DFT results

| Compound | Symmetry | System | Theory | C–Ge interatomic distance (3 closest Ge neighbours) [Å] | Harmonic carbon–germanium stretch constant for the 3 closest germanium atoms [eV/Å²] | dNN(C–O) [Å] | k_stretch(C–O) for the nearest O [eV/Å²] |
|---|---|---|---|---|---|---|---|
| rutile GeO2 | P42/mnm | C on O's site, charge -1, 1 unpaired electron | GGA-PBEsol | 1.90 | 16.5 | 2.55 | 5.4 |